First-principles data

Compound; System; Method; Remark; Result
electron-attachment-induced dissociation of gaseous PtBr into Br⁻ and a neutral platinum atom; -; PBE0-D3(BJ)//ωB97X-D3(BJ); "not checked against measurements; a ground state's spin is unsure"; minimum energy thermochemically required for the reaction at 0 K -0.33 eV
interstitial oxygen in amorphous indium zinc oxide (In:Zn = 5:1); at a site where it rests at charge 0 as a peroxide ion, with O bonded to In at 2.11 Å, In at 2.17 Å, and O bonded to In at 2.12 Å, In at 2.16 Å; DD-PBE0; "a learned potential made the glass; not checked against measurements, and a related check on crystals missed; a single hole may be bound too weakly; one site in one model; includes a lasting rearrangement of the glass; a lower form of another sort isn't counted"; effective electron–electron correlation energy U -1.68 eV
amorphous indium gallium zinc oxide with an atomic ratio of In:Ga:Zn = 1:2:1; "Ga atom (bonded to 4 O; 2.38 Å from the defect) at interstitial H (charge +1; as a hydroxyl; nearest metals Ga at 2.4 Å, Ga at 2.4 Å, Zn at 2.4 Å, Ga at 2.7 Å and Zn at 2.8 Å)"; HSE06 on r²SCAN geometries; "such values missed their lab check; a learned potential made the glass"; ⁷¹Ga QCC (C_Q) 20.5 MHz
clean Al(111); N atom (bonded to 2 C, and to Al of the surface) of intact adsorbed pyridine, coverage 0.91 per nm²; r²SCAN ΔSCF on r²SCAN+rVV10 geometries; not checked against measurements; "core-level N 1s binding-energy shift (relative to N bonded to 2 C in gaseous pyridine, after adding the adsorbate-free surface's work function) -1.11 eV; initial-state part of the N 1s shift (relative to N bonded to 2 C in gaseous pyridine, after adding the adsorbate-free surface's work function) 2.58 eV; final-state (screening) part of the N 1s shift (relative to N bonded to 2 C in gaseous pyridine, after adding the adsorbate-free surface's work function) -3.69 eV"
amorphous InGaZnO4 of low density (4.75 g/cm³); "O atom (bonded to 3 In and 1 Zn; 3.02 Å from the defect) at an O vacancy holding one H (charge +1; as H on metal; the missing O was bonded to 1 In, 1 Ga and 1 Zn; nearest metals In at 2.0 Å, Zn at 2.0 Å, Ga at 3.4 Å, In at 3.6 Å and Zn at 4.1 Å)"; r2SCAN meta-GGA; "not checked against measurements; a learned potential made the glass; without the cell's charged background, about 0.2 eV higher per unit of positive charge; with the core hole its sign may differ"; "initial-state chemical shift of the O 1s binding energy from its mean in the defect-free film 0.00 eV; initial-state O 1s core-level binding energy shift relative to the same atom in the defect-free structure 0.00 eV"
the reaction CH3C(CH2)CH2* → CH3C(CH)CH2* + H* on N/Ti-terminated TiN(100); -; harmonic transition-state theory on RPBE//rev-vdW-DF2; -; "log10 k_fwd (s⁻¹) at 200 °C -5.1; log10 k_fwd (s⁻¹) at 300 °C -1.9; log10 k_fwd (s⁻¹) at 400 °C 0.3; common logarithm of the rate constant of the back reaction in s⁻¹ per site, at 300 °C and unit coverages 9.3"
short-circuited ZrB₂(0001)/Pca2_1-Hf₀.₅Zr₀.₅O₂(001)/ZrB₂(0001) heterostructure with each electrode terminated by its Zr plane; 8 cation planes thick, ordered alloy, AlB2-type ZrB2 strained to fit the film, abrupt single-domain model, polarization counted from cubic fluorite; RPBE on r²SCAN+rVV10 geometries; "the same calculation in r2SCAN+rVV10 missed its lab check; includes any change in the interface's bonding"; change in electron Schottky barrier height on polarization reversal (P away from minus toward the electrode) 0.37 eV
gas-phase reaction TeH(iBu) → TeH + iBu; -; a collision-limit estimate on ωB97M-V//PBE0-D3(BJ); "not checked against measurements; spin-orbit coupling is treated only roughly"; "log10 of the upper limit to the high-pressure-limit rate constant (s⁻¹) at 200 °C -5.3; log10 of the upper limit to the high-pressure-limit rate constant (s⁻¹) at 300 °C -1.3; log10 of the upper limit to the high-pressure-limit rate constant (s⁻¹) at 400 °C 1.6"